Computed values

Task: estimate the r²SCAN+rVV10 result for PbNa2F6 in R-3.
Answer: theoretical least direct gap 4.04 eV

Task: estimate the HSE06 result for Rb2GeCl6 in Fm-3m.
Answer: theoretical band gap 3.24 eV

Task: estimate the VASP (PBE+U) result for Pd(100)|MgO|NiO|MgO at +1% strain.
Answer: work function 3.35 eV, ordering energy 73.3 meV and work of separation 0.705 J/m²

Task: estimate the VASP (r²SCAN) result for SiC with 1×10¹⁵ cm⁻³ N at +0.2% strain.
Answer: binding energy 45.6 meV and rms radius 2.87 nm

Q: What does r²SCAN+rVV10 give for MgKH2F in P4/mmm?
A: The volume is 12.5 Å³ per atom.

Q: What does r²SCAN+rVV10 give for the (111) face of Ga4Si in F-43m (remark: may be polar)?
A: The surface energy is 0.44 J/m².

Task: estimate the PBE result for the (100) surface of Sc2MgGa2 in P4/mbm.
Answer: surface energy 1.28 J/m²

Task: estimate the VASP (RPBE) result for Au3Ag on Au(111) at a strain of +2%, a temperature of 300 °C and a pressure of 100 Pa.
Answer: lowest exchange energy with the second layer -0.17 eV, barrier of O + H 0.75 eV and barrier of OH + H 0.40 eV